According to GGA-PBEsol, AgAsF4 [Pmn21] has an E_form of -1.6 eV atom⁻¹.